DFT results

HSE06-D3(BJ)//r²SCAN+rVV10 predicts that tetrakis(dimethylamido)hafnium adsorbed on a full inhibitor layer of HCOOH (bound by HCOOH + OH* → CHO2* + H2O; 6.7 per nm²), less one molecule per cell, on a-HfO$_2$ (6.7 OH/nm²) (1.19 nm² cell) (remark: not checked against measurements; one patch of a glass that a learned potential made) has a ΔE$_{ads}$ for the molecularly adsorbed state (negative = stable) of -1.29 eV.
RPBE//r²SCAN+rVV10 gives the reaction C4H9S* → C4H8 + SH* at a full inhibitor layer of butanethiol (bound by BuSH → C4H9S* + ½ H2; 5.6 per nm²) on bare Cu(110) (1.08 nm² cell) (remark: r2SCAN+rVV10 missed its lab check on layers' densities and losses; a surface atom is also pulled from its site; other bonds change too) a reaction energy ΔE, products in the adsorbed state of 0.90 eV, a reaction energy to the separated products of -0.18 eV and a byproduct desorption energy, E$_{des}$ of -1.08 eV.
transition-state theory on rev-vdW-DF2//r²SCAN+rVV10 gives the reaction Hf(MeCp)2Me2 → C14H19Hf* + H* (by C-H scission; Hf(MeCp)2Me2 = dimethylbis(methylcyclopentadienyl)hafnium) at a full inhibitor layer of acetic acid (bound by AcOH → C2H3O2* + ½ H2; 7.4 per nm²), less one molecule per cell, on bare W(110) surface (1.48 nm² cell, gas at 10 Pa) (remark: not checked against measurements; a product has no bond to the surface, and might desorb; with estimated vibrations) a log10 of the back-reaction rate constant in s⁻¹ at 250 °C of -0.9.
transition-state theory on rev-vdW-DF2//r²SCAN+rVV10 gives (dimethylamino)dimethyl(octyl)silane adsorbed on pristine TiN(100) (1.78 nm² cell) (remark: not checked against measurements; crowded by its periodic images) a k$_B$ T² d ln k$_{des}$/dT for molecular desorption at 250 °C of 1.48 eV, a lg(k$_{des}$/s⁻¹), molecular desorption, T = 150 °C of 3.8, a lg(k$_{des}$/s⁻¹), molecular desorption, T = 250 °C of 7.2, a lg(k$_{des}$/s⁻¹), molecular desorption, T = 350 °C of 9.5 and a lg(k$_{des}$/s⁻¹), molecular desorption, T = 450 °C of 11.1.
transition-state theory on optB88-vdW//r²SCAN+rVV10 gives the reaction Hf(OtBu)4 → Hf(OtBu)3* + OtBu* (with one of the surface's OH pulled off it and onto the Hf in the product's settled form; Hf(OtBu)4 = tetrakis(tert-butoxo)hafnium) on a-InGaZnO$_4$ (6.9 OH/nm²) (2.33 nm² cell, gas at 10 Pa) (remark: r2SCAN+rVV10 missed its lab check on sticking probabilities; a lower path may exist; includes a rearrangement of the surface; one patch of a glass that a learned potential made; the adsorbed molecule has a nearly broken bond; the slab has a lower form; with estimated vibrations) a common logarithm of the forward reaction rate coefficient (per second, from the adsorbed state) at 250 °C of -3.1.
transition-state theory on rev-vdW-DF2//r²SCAN+rVV10 predicts that the reaction [C6H12BO2]* + MoO2Cl2 → Cl* + [C6H12BO2]MoO2Cl* at a full inhibitor layer of pinacolborane (bound by HBpin → BC6H12O2* + ½ H2; 2.6 per nm²) on bare Mo(110) surface (1.54 nm² cell, gas at 10 Pa) (remark: not checked against measurements; from a constrained structure, not a true saddle; its electronic state is in doubt; the adsorbed precursor is ionized, so this holds only at about one per cell; the top may be a constrained point on the way into the layer; with estimated vibrations) has a log10 of the net rate per site in s⁻¹ at 250 °C, ignoring competing reactions of -6.4, a log10 of the net rate per site in s⁻¹ at 400 °C, ignoring competing reactions of -5.1 and a log10 of the net rate per site in s⁻¹ at 550 °C, ignoring competing reactions of -4.2.
transition-state theory on HSE06-D3(BJ)//r²SCAN+rVV10 gives the reaction RuEt(CO)2* + H2 → RuH(CO)2* + C2H6 on amorphous Al2O3 with 7.2 OH per nm², carrying the product of O-H* + RuCpEt(CO)2 → O-RuEt(CO)2* + CpH (1.11 nm² cell, gas at 10 Pa) (remark: not checked against measurements; a higher saddle may lie on the way; one patch of a glass that a learned potential made; the precursor's own reaction is doubtful; the slab has a lower form) an Arrhenius activation energy E$_a$ with the adsorbed state as initial state, T = 250 °C of 0.48 eV, a common logarithm of the forward reaction rate coefficient (per second, from the adsorbed state) at 250 °C of 5.2, a log10 of the back-reaction rate constant in s⁻¹ at 250 °C of 2.5 and a lg of the reactive collision probability at the surface at 250 °C of -7.4.
transition-state theory on optB88-vdW//r²SCAN+rVV10 predicts that the reaction CCTBA → Co2(CO)5(C6H10)* + CO (CCTBA = dicobalt hexacarbonyl tert-butylacetylene) at a full inhibitor layer of (dimethylamino)trimethylsilane (bound by SiMe3(NMe2) + H* → SiC3H9* + C2H7N; 0.7 per nm²) on methylated amorphous SiO2 (a model of SiOCH), with 2.8 Si-CH3 and 1.4 OH per nm² (1.45 nm² cell, gas at 10 Pa) (remark: not checked against measurements; its electronic state is in doubt; one patch of a glass that a learned potential made; the slab may have a lower form; with estimated vibrations) has a log10 of the net rate per site in s⁻¹ at 150 °C, ignoring competing reactions of -19.1, a log10 of the net rate per site in s⁻¹ at 250 °C, ignoring competing reactions of -16.2 and a log10 of the net rate per site in s⁻¹ at 350 °C, ignoring competing reactions of -14.2.
r²SCAN+rVV10 predicts that the reaction MeSO3H → O3SMe* + H* (by O-H scission; MeSO3H = methanesulfonic acid) on bare Ru(0001) surface (1.01 nm² cell) (remark: this method missed its lab check on barriers) has an E$_{TS}$ − E(separated reactants) of -1.07 eV.
optB88-vdW//r²SCAN+rVV10 gives the reaction N-H* + Ru(acac)2(CO)2 → N-Ru(acac)(CO)2* + Hacac (Ru(acac)2(CO)2 = bis(acetylacetonato)dicarbonylruthenium) on amorphous Si3N4 with 4.3 NH2 and 4.3 NH per nm² (2.33 nm² cell) (remark: not checked against measurements; its edge-sharing tetrahedra may be unusually reactive; one patch of a glass that a learned potential made; the slab has a lower form) an energy of the adsorbed products relative to the separated reactants of -0.21 eV, a reaction energy from the separated reactants to the separated products of 0.96 eV and a byproduct desorption energy, E$_{des}$ of 1.17 eV.
transition-state theory on HSE06-D3(BJ)//r²SCAN+rVV10 gives the reaction Ru(acac)2(CO)2 → RuC12H14O6* (in which the surface's Si-Si bond parts; Ru(acac)2(CO)2 = bis(acetylacetonato)dicarbonylruthenium) on Si(100)-(2×1), with one H on each dimer atom (2.36 nm² cell, gas at 10 Pa) (remark: r2SCAN+rVV10 missed its lab check on sticking probabilities; with estimated vibrations) a common logarithm of the forward reaction rate coefficient (per second, from the adsorbed state) at 250 °C of -10.2.
optB88-vdW//r²SCAN+rVV10 predicts that the reaction Ru(EtCp)2 → C14H17Ru* + H* (by C-H scission; Ru(EtCp)2 = bis(ethylcyclopentadienyl)ruthenium) at a full inhibitor layer of (dimethylamino)trimethylsilane (bound by SiMe3(NMe2) → SiC4H12N* + CH3*; 1.1 per nm²) on bare W-terminated (0001) surface of WC (0.88 nm² cell) (remark: not checked against measurements; an unconfirmed saddle; crowded by its periodic images) has an activation energy from the adsorbed state of 0.93 eV.
transition-state theory on optB88-vdW//r²SCAN+rVV10 predicts that the reaction C4H12NSi* + H2O → C4H13NOSi + H* at a full inhibitor layer of bis(dimethylamino)dimethylsilane (bound by SiMe2(NMe2)2 + H* → SiC4H12N* + C2H7N; 2.0 per nm²) on amorphous MoO3 with 4.1 OH per nm² (a model of molybdenum's native oxide) (1.46 nm² cell, gas at 10 Pa) (remark: r2SCAN+rVV10 missed its lab check on layers' densities and losses; from a constrained structure, not a true saddle; one patch of a glass that a learned potential made; with estimated vibrations) has a log10 of the net rate per site in s⁻¹ at 150 °C, ignoring competing reactions of -5.6, a log10 of the net rate per site in s⁻¹ at 250 °C, ignoring competing reactions of -3.3, a log10 of the net rate per site in s⁻¹ at 350 °C, ignoring competing reactions of -1.7 and a log10 of the net rate per site in s⁻¹ at 450 °C, ignoring competing reactions of -0.5.
rev-vdW-DF2//r²SCAN+rVV10 predicts that the reaction O-H* + Ru(EtCp)2 → O-Ru(EtCp)* + EtCpH (Ru(EtCp)2 = bis(ethylcyclopentadienyl)ruthenium) on hydroxylated rutile-type SnO$_2$(110) with 4.7 μ1-OH and 4.7 μ2-OH per nm² (1.29 nm² cell) (remark: r2SCAN+rVV10 missed its lab check on barriers; an electron probably moves on adsorption; sensitive to the slab's thickness) has an activation energy from the adsorbed state of 2.09 eV.